gas-phase dissociation TiCp(OH)2 → TiCp(OH) + OH by CCSD(T)//ωB97X-D3(BJ) (remark: not checked against measurements) => bond dissociation energy at 0 K 4.99 eV
amorphous oxide of In and Ga in the atomic ratio 1:2, O atom (bonded to 1 In and 2 Ga at 1.84 to 2.14 Å), non-defective cell, melt-quench realization 4 by HSE06 on r2SCAN geometries (remark: such values missed their lab check; a learned potential made the glass) => nuclear quadrupole coupling constant C_Q of ¹⁷O 5.43 MHz
self-trapped holes (a peroxide at charge +2) in amorphous InGaZnO4 (cooled at 270 K/ps), on atoms within a few Å of an O site at the VBM, initial bond lengths O–Zn 1.94, 1.99, 2.00 Å and O–In 2.22 Å by HISS (remark: a learned potential made the glass; not checked against measurements, and a related check on crystals missed; a single hole may be bound too weakly; one site in one model; includes a lasting rearrangement of the glass) => double donor level (2+/+) below Ec 1.35 eV, donor level (+/0) below Ec 1.91 eV, double donor level (2+/+) above Ev 2.16 eV, donor level (+/0) above Ev 1.60 eV
SiHI2 adsorbate on Si-terminated Mo3Si(110) bearing 17.0 O atoms nm⁻², 1.35 nm² surface supercell by rev-vdW-DF2 (remark: the surface itself rearranges; the layer rearranges into a lower form than its reference; the layer has a lower arrangement that the search missed; the search may have missed a lower arrangement of the layer; may include a further rebuilding of the surface) => total net Bader charge summed over the adsorbate atoms 0.14 e, work function shift upon adsorption -0.07 eV, highest harmonic vibrational frequency of the adsorbate 2161 cm^-1
bare m-HfO2(001) surface, Cl atom (bonded to Zr, and to 2 Hf of the surface) of intact adsorbed ZrCl4, 0.95 nm⁻² coverage by r2SCAN ΔSCF on r2SCAN+rVV10 geometries (remark: not checked against measurements; the surface is metastable, as it has a lower form; partly dissociated, with a bond stretched by over 18%; a bond of the surface opens) => chemical shift ΔEb of the chlorine 2p3/2 binding energy relative to chlorine bonded to zirconium in ZrCl4 vapour -0.97 eV, initial-state term of ΔEB(Cl 2p3/2) relative to Cl attached to Zr in ZrCl4 gas 0.32 eV, final-state term of ΔBE(Cl 2p3/2) vs. gas-phase ZrCl4 (reference Cl bonded to Zr) -1.29 eV
Al (aluminium) (space group Fm-3m), randomly placed Re atoms on Al sites, concentration of 12.0 per 100 host sites by LDA on PBEsol geometries => electronic density of states at the Fermi energy, N(EF) 0.40 states/(eV atom)
bilayer GaS (parallel, AbbA BccB → AbbA CaaC sliding), under -2% biaxial strain, stacking listed bottom to top, anions in uppercase by optB86b-vdW (remark: not checked against measurements) => formation energy of a shear domain wall within the FK model 0.687 eV/nm, tensile domain wall energy γDW from the Frenkel-Kontorova model 1.132 eV/nm, domain wall (DW) width (tensile type, Frenkel-Kontorova estimate) 7.51 nm
bare RuAl(110) surface, surface Ru atom (bonded to 6 Al and 4 Ru, and to O of the adsorbate; level with the adsorbate-free surface's top heavy atom) beside intact adsorbed phenol, 1.00 nm⁻² coverage by PBEsol ΔSCF on r2SCAN+rVV10 geometries (remark: its lab check passed, but had no case like this) => binding energy offset of the ruthenium 3d5/2 photoemission peak from the substrate's own peak -0.05 eV